ScIn₂GaN₄ (No. 65) (+1.5% uniaxial deformation along [001]) was studied in PET-OMat-S (machine-learned potential), where its volume equals 12.1 Å³ per atom.